PBEsol on HSE06 geometries predicts that a vacancy of Y in cubic Y2O3 (space group Ia-3) (charge +1, spin 1, on the Y site with 6 O at a mean 2.28 Å, about C1 symmetry, nucleus: O with 1 O at 1.32 Å and 2 Y at 2.58 to 2.62 Å, 3.84 Å from the atom with the most spin, mean of 2 alike) (remark: the state is in doubt; the sign means little, as η is near 1) has a quadrupole coupling eQVzz/h of ¹⁷O of 13.6 MHz.
transition-state theory on optB88-vdW//r2SCAN+rVV10 (no better than guessing on published processes) gives the initial uptake of bis(ethylcyclopentadienyl)ruthenium after the inhibitor bis(dimethylamino)dimethylsilane (100 Pa; a full layer wherever it stays) on bare Ru(0001) surface versus an amorphous Si3N4 surface with 4.3 NH2 per nm² and 4.3 NH per nm² (p_precursor = 10 Pa) (remark: r2SCAN+rVV10 missed its lab check on sticking probabilities; first steps on ideal surfaces, not a film's selectivity; one patch of a glass that a learned potential made; the slab has a lower form; this approach missed its lab check on selectivity; uptake on Ru(0001) is rough; uptake on Si3N4 is rough) a log10 of the uptake rate on Ru(0001) over that on Si3N4 (150 °C) of 16.3, a log10 of the uptake rate on Ru(0001) over that on Si3N4 (250 °C) of 13.1 and a log10 of the uptake rate on Ru(0001) over that on Si3N4 (350 °C) of 11.0.
r2SCAN+rVV10 predicts that adsorbed Pd cluster of size n = 6 on W(110) (most stable 3D or vertical isomer) has a shortest Pd-Pd distance within the cluster of 2.59 Å, a shortest distance to a surface W atom of 2.50 Å, a net Bader charge on the cluster of -2.47 e, a net Hirshfeld spin moment on the cluster of 0.0 μB and an adhesion energy against the free cluster frozen in this shape (positive if bound) of 18.76 eV.
hybrid DFT (HSE06) gives interstitial H near the interface of amorphous HfO2 on amorphous InGa3Zn2O8 (3.3 Å into the amorphous InGa3Zn2O8 from interface 2, bonded to 1 O at charge +1, bonded to 1 O at charge -1, Fermi level at the VBM of amorphous InGa3Zn2O8, against H2 molecules) (remark: one site in one model; includes a wider rearrangement of the stack; the H stays a proton, with its electrons on the stack's own atoms; not converged with the cell's size; not checked against measurements) a formation energy (charge -1) of 3.94 eV.
TASK on r2SCAN+rVV10 geometries gives P-substituted 2H-MoS2 (P63/mmc, 1% of S replaced, N_P = 3.7×10²⁰ cm⁻³) (neutral dopants periodically arranged in the layered bulk, cell fixed to the undoped r2SCAN+rVV10 one, spin-orbit interaction omitted) (remark: the same calculation in HSE06 missed its lab check) an optical effective mass (undoped host with as many holes in rigid bands) of 0.752 m_e and a unscreened plasma energy (undoped host with as many holes in rigid bands) of 0.823 eV.
RPBE//rev-vdW-DF2 predicts that CHNH2 adsorbed on Si-terminated IrSi(011) (axes b < a < c) (remark: the same calculation in rev-vdW-DF2 missed its lab check) has a formation energy (against CH4(g), NH3(g) and H2(g)) of 1.66 eV.
LAK on r2SCAN geometries gives an O atom (bonded to 1 In and 2 Ga at 1.83 to 2.29 Å) in amorphous InGaZnO4 of low density (4.75 g/cm³) (defect-free, quenched sample 8) (remark: such values missed their lab check; a learned potential made the glass) a quadrupole coupling C_Q of ¹⁷O of -4.68 MHz.
DFT (r2SCAN) gives an In atom (neighbours O at 2.01, 2.11, 2.12, 2.20 and 2.57 Å; H at 2.21 Å; nearest metal In at 3.36 Å; 2.21 Å from the defect) at an O vacancy holding two H (charge +1; as H2; the missing O was bonded to 3 Ga; nearest metals Ga at 1.8 Å, Ga at 2.2 Å, Ga at 2.3 Å, Ga at 3.3 Å and In at 3.4 Å) in amorphous indium-gallium oxide (1:1 In:Ga) (remark: a learned potential made the glass; it may ionize in a larger cell; this form is never the stable one in HSE06) a net s spin on the atom (in its PAW sphere) of 0.041 electrons, a net p spin on the atom (in its PAW sphere) of 0.029 electrons and a net d spin on the atom (in its PAW sphere) of 0.008 electrons.
LDA on r2SCAN+rVV10 geometries gives a free-standing (101) slab of polar orthorhombic (Pca21) ZrO2 with 12 cation layers (spontaneous polarization along c, positive termination takes up 1 OH⁻ and negative termination 1 H⁺, both per 37 Å²) (remark: not checked against measurements; rough, as the bare film leaves this phase) an energy change from the bare film (per pair of charges put on the faces, taking up H2O, negative if favorable) of -2.961 eV.
RPBE on r2SCAN geometries predicts that Ta vacancy in amorphous Ir45Ta55 (site average) (remark: not checked against measurements; a learned potential made the glass; only 2 sites gave a value; sites were chosen for an easy hop of the host's atom) has a barrier for a neighbouring Ta atom to hop in of 0.51 eV.
PBE0-D3(BJ)/SMD//B3LYP-D4 with 12 explicit outer waters predicts that the complexation reaction [In(H2O)6]³⁺ + C3H2O4²⁻ = [In(C3H2O4)(H2O)4]⁺ + 2 H2O in water (ligand, in any protonation state: malonate) (remark: the same calculation in ωB97M-V/SMD missed its lab check; the method's mean absolute error on like measurements is 2.2 log units) has a log10 of the binding constant at 25 °C of 9.9.
LDA on r2SCAN+rVV10 geometries gives a free-standing (101) slab of polar orthorhombic (Pca21) HfO2 with 8 cation layers (bulk P along [001], H2O surface density of 4 per 36 Å² on each of the two faces) (remark: the same calculation in r2SCAN+rVV10 missed its lab check; includes the effect of the field from its faces' net charge; it may have no barrier to the lower form; only metastable) an energy change from the bare film (per H2O taken up, negative if favorable) of -1.706 eV.
ωB97M(2) with measured sublimation enthalpies and rev-vdW-DF2's formation energy of the solid predicts that the reaction Co(Me-amd)2(g) + 2 SiH4(g) → CoSi2(s) + 2 CH3NC(CH3)NCH2(g) + 5 H2(g) (Me-amd: N,N'-dimethylacetamidinate) (remark: the same calculation in ωB97M-V missed its lab check) has a reaction enthalpy at 298 K of -0.06 eV.
r2SCAN+rVV10 gives the reaction Ru(tmm)(CO)3 → C7H5O3Ru* + H* (by C-H scission; Ru(tmm)(CO)3 = tricarbonyl(trimethylenemethane)ruthenium) at a full inhibitor layer of 3-hexyne (bound by hexyne → C6H9* + ½ H2; 3.2 per nm²), less one molecule per cell, on Ru(0001) (clean surface) (1.57 nm² supercell) a Bader charge of the reacting Ru atom at the transition state of 0.10 e, a Bader charge of the reacting C atom at the transition state of -0.34 e and a Bader charge of the reacting H atom at the transition state of -0.04 e.
HSE06 (partly with r2SCAN force constants) + T-matrix and Boltzmann transport gives interstitial Zn in zinc-blende GeSi (space group F-43m) (ordered model, neutral, 1e20 defects/cm³, 300 K, relaxation-time approximation) (remark: the same calculation in r2SCAN missed its lab check; from a small supercell, whose images affect the defect strongly; the real, disordered material conducts heat much less well) a phonon frequency (below which 50% of the heat is carried) of 1.4 THz and a phonon mean free path (below which 50% of the heat is carried) of 970 nm.
HSE06 ΔSCF on r2SCAN+rVV10 geometries predicts that a surface Si atom (bonded to H and 2 Si, and to Si of the adsorbate; 0.6 Å above the adsorbate-free surface's top heavy atom) beside reacted SiCl2 (inserted into a surface Si-Si bond) on H–Si(100)(2×1) with one Si–H bond per dimer atom (areal coverage of 0.85 per square nanometer) (remark: its lab check passed, but had no case like this; other products may be lower) has a core-level Si 2p3/2 binding energy (from the vacuum level of the adsorbate-free surface, calibrated to one measured line) of 104.08 eV and a core-level Si 2p3/2 binding-energy shift (relative to the substrate's own line) of 0.17 eV.